Calculated properties

Calculations on Al substituting for Sn in AuSnAs (space group P3m1) (1 in 9) with r²SCAN yield a density of states N(E) averaged over approximately E_F ± 0.4 eV of 0.440 states/eV per atom.
With r²SCAN, we obtain for Pt incorporated on the Si sublattice in cubic NiSi2 (space group Fm-3m) (1/32 substitution) (remark: doubtful) a density of states N(E) averaged over approximately E_F ± 0.4 eV of 0.244 states/eV per atom.